1T-PtSe2 [P-3m1] by rev-vdW-DF2 → density of states within about 0.4 eV of the Fermi level 0.291 states/eV per atom
ZrSc2S3 [P63/mmc], hafnium atom occupying a zirconium lattice site (Hf_{Zr}), sublattice concentration 1/6 by AM05 → density of states within about 0.4 eV of the Fermi level 0.468 states/eV per atom
orthorhombic PdSi by TM → density of states within about 0.4 eV of the Fermi level 0.285 states/eV per atom
Ga2La5 [C2/c], cadmium atom occupying a gallium lattice site (Cd_{Ga}), sublattice concentration 1/8 by DFT-HSE06 (remark: doubtful: the cells may differ in a second way, such as a distortion that only some of them made, so their differences needn't come from the stated change) → density of states within about 0.4 eV of the Fermi level 0.877 states/eV per atom
Sn3Hf5 [P63/mcm], neutral interstitial tin (Sn_{i}), 32 atoms per supercell by DFT-HSE06 → density of states within about 0.4 eV of the Fermi level 0.369 states/eV per atom
Al3Cu2Ir [P4/mmm], neutral missing copper atom (V_{Cu}), 24 atoms per supercell by rev-vdW-DF2 → density of states within about 0.4 eV of the Fermi level 0.319 states/eV per atom
In5Te2SeS2 [C2/m], neutral S interstitial, 30-atom cell by DFT-HSE06 → density of states within about 0.4 eV of the Fermi level 0.283 states/eV per atom
TiTaRuAl5 [P4/mmm] by PBEsol+SOC → density of states within about 0.4 eV of the Fermi level 0.641 states/eV per atom